Ta2Mo9 [P-1], niobium at the tantalum position, substituted fraction x = 1/6 | BEEF-vdW (remark: doubtful: it includes the strain energy of another functional's geometry) | substitution energy E_sub: 0.17 eV
strontium titanate [R-3c], barium at the strontium position, substituted fraction x = 1/8 | GGA-PBEsol | substitution energy E_sub: 0.26 eV
Mg3Co4Si4 [I-43m], cadmium at the magnesium position, substituted fraction x = 1/12 | HSE | substitution energy E_sub: 0.81 eV
ordered Hf0.5Zr0.5NbN2 [P3m1], tungsten at the niobium position (site 1 of 2), substituted fraction x = 1/8 | GGA-PBEsol | substitution energy E_sub: 2.07 eV